First-principles data

MoCl4* → MoCl3* + Cl* on Mo(110) already carrying 3.6 × 10¹⁴ C2H5/cm², slab area 1.12 × 10⁻¹⁴ cm² per cell by optB88-vdW//rev-vdW-DF2 (remark: the same calculation in rev-vdW-DF2 missed its lab check on clean surfaces' barriers; further bonds break past the saddle) => energy of the activated complex relative to the reactant in the gas phase -4.57 eV, ETS(covered) − ETS(clean), both relative to the gas phase 0.91 eV
reaction Ru(acac)2(CO)2* → Ru(acac)2(CO)* + CO* on Ru(0001) precovered with 1.3 acac per nm², 1.59 nm² cell, acac: acetylacetonate by r²SCAN+rVV10//rev-vdW-DF2 (remark: the same calculation in rev-vdW-DF2 missed its lab check on clean surfaces' barriers; any barrier to entering the layer is left out) => energy of the activated complex relative to the reactant in the gas phase -3.11 eV